According to SevenNet-0 (machine-learned potential), Al₃ZnNi₂Y₃ in P-62m (remark: without LO-TO splitting) has a highest zone-center phonon of 255 cm⁻¹.
At the MS-PBEl level, HfRh₁₀Ge₅ in Pm (remark: doubtful: it includes the strain energy of another functional's geometry) shows a formation energy of -0.64 eV per atom.
At the r²SCAN level, HgPbSn₄Se₆ in C2/m shows a calculated band gap of 0.00 eV.
According to r²SCAN, TlPbI2Br in Pmmm (at 1 GPa) has a lattice constant a of 4.281 Å, a lattice constant b of 5.677 Å, a lattice constant c of 8.412 Å, a density of 6.054 g/cm³, a mean distance to the nearest neighbour of 3.218 Å and a shortest distance from Br to its first shell of neighbours of 2.838 Å.
At the LAK level, Nb2CrN3 in I4/mmm (remark: doubtful: it includes the strain energy of another functional's geometry) shows a formation energy of -0.91 eV per atom.
At the HSE06 level, Ta2WSiC4 in P3m1 (+0.75% biaxial strain in the (0001) plane) shows a density of states within about 0.2 eV of the Fermi level of 0.347 states/eV per atom.
At the vdW-DF-C09 level, Cu2Ag in P63/mmc (remark: doubtful: it includes the strain energy of another functional's geometry) shows a formation energy of 0.19 eV per atom.
At the PBEsol level, TiSnSe₄ in P-42c shows a volume of 28.1 Å³ per atom.